rocksalt PbSe, point defect Bi_Se by DD-RSH-CAM (remark: spin-orbit coupling matters here, and is left out; may be too deep; this method missed its lab check) -> E(0/1−) - E_VBM 0.08 eV, E_CBM - E(0/1−) 0.46 eV
orthorhombic YF3 (Pnma), H on F's site, on the 8d site with 3 Y + 8 F neighbours at a mean 2.55 Å by DFT-HSE06 (remark: the host's gap may be too narrow) -> E(2+/0) - E_VBM 4.96 eV, E_CBM - E(2+/0) 5.27 eV
titanium interstitial in amorphous Al2O3, mean over cells' lowest sites by HSE06 on r²SCAN geometries (remark: not checked against measurements; a learned potential made the glass; charge or spin leaves the guest in some cells; an electronic state is unsure) -> E(2+/1+) - E_VBM 4.31 eV, E(1+/0) - E_VBM 4.71 eV
ferroelectric orthorhombic HfO2, point defect N_O, on the O site with 4 Hf neighbours at a mean 2.18 Å, net spin 0 μB at charge +5 and 1 μB at charge +4, in a metastable form at charge +4 by DFT-HSE06 (remark: it has rearranged away from the named sites; one charge is never the lowest (negative U); an unsure charge correction; a lower structure may be missing) -> E(5+/4+) - E_VBM 3.84 eV, E_CBM - E(5+/4+) 2.25 eV
diamond cubic Si, C_Si–Co_i, net spin 2 μB at charge +1 and 1 μB at charge 0 by DFT-HSE06 (remark: the pair isn't bound at some charges) -> E(1+/0) - E_VBM 0.55 eV, E_CBM - E(1+/0) 0.59 eV
rhombohedral perovskite AlLaO3, point defect V_Al, net spin 0 μB at charge -1 and 1 μB at charge -2 by DFT-r2SCAN (remark: one charge is never the lowest (negative U); the spin is unsure; this method missed its lab check) -> E(1−/2−) - E_VBM 0.10 eV, E_CBM - E(1−/2−) 4.29 eV
zincblende ZnTe, point defect Fe_i by DD-RSH-CAM (remark: a lower state may be missing; spin-orbit coupling matters here, and is left out; less sure for a partly filled d or f shell; this method missed its lab check) -> E(2+/1+) - E_VBM 1.29 eV, E_CBM - E(2+/1+) 1.52 eV
C-type Sc2O3, point defect Sr_Sc, on the 8a site with 6 O neighbours at a mean 2.12 Å by r²SCAN with HSE06 band edges + a polaron self-interaction correction (remark: a lower state may be missing; a charge may not be stable; the host's gap may be too narrow; the carriers probably lie mostly on the host's atoms; this method missed its lab check) -> E(0/1−) - E_VBM 0.98 eV, E_CBM - E(0/1−) 4.71 eV
α-Al2O3 (R-3c, No. 167), point defect W_i, net spin 1 μB at charge -1 and 0 μB at charge -2 by DD-r²SCAN (remark: one charge is never the lowest (negative U)) -> E(1−/2−) - E_VBM 8.08 eV, E_CBM - E(1−/2−) 2.07 eV
periclase (MgO), point defect Cu_Mg, net spin 2 μB at charge +1 and 1 μB at charge 0 by DFT-r2SCAN (remark: this method missed its lab check) -> E(1+/0) - E_VBM 1.18 eV, E_CBM - E(1+/0) 4.52 eV
tetragonal BaTiO3 (P4mm), interstitial Ag by r²SCAN with HSE06 band edges (remark: the perfect host is probably unstable at 0 K; a lower state may be missing; less sure for a partly filled d or f shell; the host's gap is unsure) -> E(3+/2+) - E_VBM 1.53 eV, E_CBM - E(3+/2+) 1.78 eV, E(2+/1+) - E_VBM 2.00 eV, E_CBM - E(2+/1+) 1.31 eV
4H-SiC (P63mc), N on C's site next to a vacancy of C, on the hexagonal site of C and the quasi-cubic site of C, net spin 0 μB at charge +1 and 1 μB at charge 0, in a metastable form at charge +1 by DD-r²SCAN -> E(1+/0) - E_VBM 1.75 eV, E_CBM - E(1+/0) 1.75 eV
α-TeO2 (P41212), Pd on Te's site by r²SCAN with HSE06 band edges (remark: less sure for a partly filled d or f shell; the host's gap may be too narrow) -> E(1+/0) - E_VBM 0.81 eV, E_CBM - E(1+/0) 3.35 eV, E(0/1−) - E_VBM 1.10 eV, E_CBM - E(0/1−) 3.07 eV, E(1−/2−) - E_VBM 1.60 eV, E_CBM - E(1−/2−) 2.57 eV
ordered Mg0.5Zn0.5O (Pmc2_1, No. 26), point defect Au_Mg, an ordered alloy by DD-RSH-CAM (remark: not converged with the cell's size; spin-orbit coupling matters here, and is left out; less sure for a partly filled d or f shell; the host's gap may be too wide; this method missed its lab check) -> E(3+/2+) - E_VBM 0.84 eV, E_CBM - E(3+/2+) 4.89 eV, E(2+/1+) - E_VBM 2.17 eV, E_CBM - E(2+/1+) 3.56 eV
zincblende BP (F-43m, No. 216), point defect Rh_B by G0W0 from r²SCAN + r²SCAN relaxation energies (remark: less sure for a partly filled d or f shell; not converged with the cell's size; not checked against measurements) -> E(2+/1+) - E_VBM 0.24 eV, E(1+/0) - E_VBM 1.02 eV
Si_Se in free-standing monolayer GaSe by DFT-HSE06 (remark: such values missed their lab check) -> E(0/1−) - E_VBM 2.04 eV, E_CBM - E(0/1−) 0.81 eV, (0/-1) charge transition level relative to the vacuum level -4.27 eV, E(1−/2−) - E_VBM 2.91 eV, E_CBM - E(1−/2−) -0.06 eV, (-1/-2) charge transition level relative to the vacuum level -3.40 eV